DFT results

| Compound | System | Functional | Remark | Lowest-energy charge state over the entire GaAs bandgap [e] |
|---|---|---|---|---|
| interstitial H near the Al$_2$O$_3$/As-terminated GaAs(001) interface | 4.4 Å into the amorphous Al2O3 from interface 1, the upper As-terminated (001) face of GaAs against Al2O3, bonded to 1 O at charge +1, bonded to 1 Al at charge -1 | TASK | one site in one model; shallow levels aren't counted; its depth differs with its charge | -1 |